DFT results

[BLYP] B2 CoAl (Pm-3m), at 5 GPa: volume = 11.8 Å³ per atom
[r2SCAN meta-GGA] Hf2CN (Cm) (remark: doubtful: it includes the strain energy of another functional's geometry): heat of formation = -1.38 eV atom⁻¹
[PET-OMat-S (machine-learned potential)] C2N3Zr5 (R-3m, #166): second-order elastic constant C44 = 154.6 GPa
[PBE0@PBE] KHTa2O6 (R3): calculated minimum direct energy gap = 6.273 eV
[GGA-PBEsol] Al4C6Ta3 (R-3m, #166): K0 = 233 GPa
[rigid-ion Morse (force field)] GeTi3O8 (P312), -3% uniaxial strain along [0001] (remark: doubtful; without LO-TO splitting): highest Γ-point phonon frequency = 1037 cm⁻¹
[GGA-PBEsol] AlGa2N3 (P3m1, #156), (0001) biaxial strain, ε∥ = +1.5%, ε⊥ = 0: electron band mass = 0.21 m_0
[GGA-PBEsol] AuNiSn8 (C222, #21), with the lattice vectors of PdAuSn8: ⟨dNN⟩ = 2.730 Å, average distance from the Ni site to its 8 nearest neighbors = 2.714 Å
[SevenNet-0 (machine-learned potential)] LaP2Ru2 (I4/mmm, #139): heat of formation = -1.07 eV atom⁻¹
[GGA-PBEsol] Ge3Hf3N8 (R3, #146): heat of formation = -0.77 eV atom⁻¹
[GGA-PBE] ZrCr4N5 (I4/mmm), on the lattice of ZrTi4N5: N(E) within ~0.2 eV of EF = 0.489 states/eV per atom, spin polarization near the Fermi level = 48.53 %, highest spin moment of any atom = 2.889 μ_B
[DFT-LDA] 2H-AlP, +3% [11-20] uniaxial strain: calculated minimum direct energy gap = 2.051 eV [observed: unstrained AlP (F-43m): smallest direct gap = 3.6 eV (298 K, at zone centre)]
[HSE06@PBE] Al2Ga3InP6 (R3, #146), +1% [1-100] uniaxial strain: calculated minimum direct energy gap = 2.056 eV
[PET-OMAD-S (machine-learned potential)] Hf2MoN4Zr (P-6m2, #187), P-6m2-ordered, unlike-pair fraction 14%: shear modulus (VRH average) = 128.3 GPa, isotropic Young's modulus in the Voigt–Reuss–Hill (VRH) scheme = 329.7 GPa, highest zone-center phonon frequency of the computed cell = 510.6 cm⁻¹, energy relative to the ordered P3m1 structure = -0.410 meV per atom, ν (Hill average) = 0.285, isotropic aggregate VP = 6.240 km s⁻¹
[r2SCAN meta-GGA] CsRbPdIBr5 (Imm2), +1.5% shear strain between [010] and [100]: ⟨dNN⟩ = 2.804 Å, minimum first-shell distance around Br = 2.496 Å, first-shell Br bond distance (max.) = 2.530 Å
[PBE+D3] In7AlP7As (Pm): volume = 25.7 Å³ per atom
[PET-OMat-S (machine-learned potential)] AlB2N4Sc (P3m1, #156): volume = 9.1 Å³ per atom
[MACE-MPA-0 (machine-learned potential)] MgZn2O3 (Cc): heat of formation = -1.97 eV atom⁻¹
[GFN1-xTB (tight binding)] GaAl2P3 (I-4m2): energy relative to the ordered C222 structure = 4.631 meV per atom
[r2SCAN meta-GGA] Ga2PAs (Pmn21): volume = 21.7 Å³ per atom
[mBJ] AlO3Sc (Cm, #8) (remark: doubtful): electron band mass = 4.04 m_0
[r2SCAN+D3(BJ)] tetragonal MgMoO6Sr2, -1.2% [100] uniaxial strain: energy relative to the unstrained structure = 1.203 meV per atom, uniaxial stress (tension positive) = -2.662 GPa
[r2SCAN meta-GGA] Si3Sn (P3m1, #156): unit-cell edge length a = 4.025 Å, unit-cell parameter c = 6.687 Å, ρ = 3.592 g cm⁻³, ⟨dNN⟩ = 2.421 Å, minimum first-shell distance around Sn = 2.527 Å, first-shell Sn bond distance (max.) = 2.606 Å
[GGA-PBE] Al2LaLuO6 (R3, #146), (0001) biaxial strain, ε∥ = +1%, ε⊥ = 0 (remark: doubtful): electron band mass = 7.62 m_0
[PBEsol+D3(BJ)] Se3SnSr (P6_3mc, #186) (remark: doubtful: it includes the strain energy of another functional's geometry): heat of formation = -0.80 eV atom⁻¹
[GGA-PBE] honeycomb IrNa2O3: volume = 11.7 Å³ per atom
[HSE03] anatase O2Ti (I4_1/amd, #141): calculated energy gap = 3.30 eV [observed: band gap = 3.2 eV (anatase, bulk)]
[SevenNet-l3i5 (machine-learned potential)] AgGa4Pt (P4/mmm, #123): volume = 19.7 Å³ per atom
[GGA-PBE] AgAl6Cu (P4/mmm, #123), (001) biaxial strain, ε∥ = +1.6%, ε⊥ = 0: N(E) within ~0.2 eV of EF = 0.358 states/eV per atom
[GFN1-xTB (tight binding)] GaInN2 (P3m1, #156), under 4 GPa pressure: frequency of the lowest Γ-point optical mode (negative values denote imaginary frequencies) = 76.28 cm⁻¹
[AM05] CaMgSe8Te2 (I-4, #82), with the lattice vectors of CaMgW2Se8: N(E) within ~0.4 eV of EF = 0.478 states/eV per atom
[r2SCAN meta-GGA] S2Se3Sn5 (C2/m, #12): average distance from the Sn site to its 6 nearest neighbors = 2.968 Å